Calculated properties

We ran rSCAN on Fe₇Pd (R-3m) and found that its DOS near EF (about ±0.2 eV) is 0.479 states/eV per atom, its spin polarization around the Fermi energy is -50.81 % and its maximum atom-resolved spin moment is 2.979 μB. We ran hybrid DFT (HSE06) on Cs₂KAlCl₆ (Fm-3m) (lattice fixed to that of Cs₂KScCl₆) and found that its calculated VBM–CBM gap is 5.71 eV. We ran vdW-DF2 on CdSn₃O₄ (Amm2) (-1% equibiaxial strain in (001)) and found that its cell volume per atom is 20.8 Å^3/atom. When ordered InAs₀.₂Sb₀.₈ (I-4) is calculated with DFT-PBEsol, the cell volume per atom is 33.2 Å^3/atom. When AlB₄N₅ (R3m) (at p = 10 GPa) is calculated with hybrid DFT (HSE06), the calculated minimum direct energy gap is 5.472 eV. When B₇P₄Sb₃ (R3m) is calculated with DFT (r2SCAN), the calculated minimum direct energy gap is 1.204 eV. We ran DFT (r2SCAN) on Co₂Zn₂Ge (P-3m1) and found that its calculated VBM–CBM gap is 0.00 eV. We ran SevenNet-l3i5 (machine-learned potential) on Hf₃MnP₄ (P3m1) and found that its bulk modulus is 159 GPa. We ran DFT (r2SCAN) on Cu₂YBiO₆ (R3) (remark: doubtful) and found that its cell volume per atom is 11.2 Å^3/atom. We ran hybrid DFT (HSE06) on KLi3TiS4 (P-43m) and found that its calculated VBM–CBM gap is 3.93 eV. We ran RS-DDH on MgZnSe2 (R3m) and found that its calculated minimum direct energy gap is 2.883 eV. When Mg₂KInS₄ (I-42m) (lattice fixed to that of Mg₂AgInS₄) is calculated with hybrid DFT (HSE06), the calculated VBM–CBM gap is 3.83 eV.